{"formula": "amorphous InGaZnO4 of low density (5.53 g/cm³)", "case": "O atom (bonded to 2 In and 1 Ga; 2.66 Å from the defect) at interstitial H (charge +1; as a hydroxyl; nearest metals In at 2.5 Å, Zn at 2.6 Å, Zn at 2.8 Å, Ga at 2.9 Å and Zn at 3.2 Å)", "xc": "LAK on r2SCAN geometries", "remark": "such values missed their lab check; a learned potential made the glass", "quadrupole coupling C_Q of ¹⁷O [MHz]": 4.41}